First-principles data

compound & symmetry & system & method & result \\
\hline
bilayer calcium ruthenate (Ca₃Ru₂O₇) & No. 13 & (010) slab, outermost layer 2 O, subsurface O & r2SCAN & magnetic moment within the atomic spheres of the uppermost Ru atoms 1.09 Bohr magnetons \\
H2 O5 Sr3 V2(001) surface & No. 71 & outermost layer O, subsurface Sr & r2SCAN & magnetic moment within the atomic spheres of the uppermost V atoms 1.27 Bohr magnetons \\